Simulation summary

According to r²SCAN, AlLiNa2F6 (Fm-3m) has a bulk modulus of 67 GPa.